Computed values

TiPbSe (P4/nmm, no. 129) by DFT-LDA -> formation energy -0.3 eV per atom
TiTaIrCo5 (Pmm2) by OFR2 (remark: doubtful: it includes the strain energy of another functional's geometry) -> formation energy -0.3 eV per atom
RbInHf2O6 (P4/mmm) by GGA-PBEsol -> formation energy -2.6 eV per atom
C₂₄Cl₁₆N₂ (P2₁/c, no. 14) by r2SCAN+rVV10 -> formation energy 0.0 eV per atom
Ni₅In₂Sn (I4/mmm, no. 139) by SCAN (remark: doubtful: it includes the strain energy of another functional's geometry) -> formation energy 0.0 eV per atom
rubidium hydrogen selenide (P2₁/m, no. 11) by r²SCAN -> formation energy -0.8 eV per atom
AgOF (C2/m, no. 12) by BEEF-vdW (remark: doubtful: it includes the strain energy of another functional's geometry) -> formation energy -0.6 eV per atom
Sr₃Sc₄O₉ (R3, no. 146) by GGA-PBEsol -> formation energy -3.4 eV per atom
NbRu₅CuAl₅ (I4̄m2, no. 119) by r2SCAN+rVV10 -> formation energy -0.7 eV per atom
Sr₆Al₂O (Fm3̄m, no. 225) by GGA-PBEsol -> formation energy -0.6 eV per atom
SrScS₂ (R3̄m, no. 166) by mBEEF -> formation energy -2.1 eV per atom
MgZrNi (P-62m) by MS0 -> formation energy -0.2 eV per atom
CsKPdSe₂ (Imm2, no. 44) by DFT-LDA (remark: doubtful: it includes the strain energy of another functional's geometry) -> formation energy -0.9 eV per atom
CdZn7S5Se3 (P3m1) by GGA-PBEsol -> formation energy -0.7 eV per atom
HfZr2Ru4Ge2Si2 (Immm) by r2SCAN-L (remark: doubtful: it includes the strain energy of another functional's geometry) -> formation energy -0.7 eV per atom
C₆H₆N₂OS₂ (P2₁, no. 4) by revTPSS (remark: doubtful: it includes the strain energy of another functional's geometry) -> formation energy 0.0 eV per atom